PBEsol (partly with r2SCAN force constants) + T-matrix and Boltzmann transport gives Ge on C's site in 3C-SiC (F-43m) (charge +2, 2 unpaired electrons, no free-carrier scattering, 1e20 defects/cm³, 300 K, relaxation-time approximation) (remark: the same calculation in r2SCAN missed its lab check on dopants that give free carriers; the defect's scattering is probably a little low; leaves out scattering by the defect's spin or reorientation; may not be converged in the phonon mesh; rough, as its electronic state depends on the k-points) a frequency at which the cumulative κ<sub>L</sub> reaches 50% of its total of 1.9 THz and a MFP below which phonons contribute 50% of the lattice thermal conductivity of 2100 nm.